Simulation summary

We ran r²SCAN+rVV10 on AlCl3 adsorbed on diamond(111), with one H on each top C atom (coverage 1.14 per nm², intact) and found that its minimum nonbonded Al(ads)···H(surf) distance is 2.36 Å and its largest change in Al-Cl bond length on adsorption is 0.013 Å.
We ran r²SCAN+rVV10 on AlEt3 adsorbed on Ru(0001), with a full layer of H in fcc hollows (coverage 0.99 × 10¹⁴ cm⁻², molecular state) and found that its minimum nonbonded Al(ads)···H(surf) distance is 2.50 Å and its largest change in Al-C bond length on adsorption is 0.011 Å.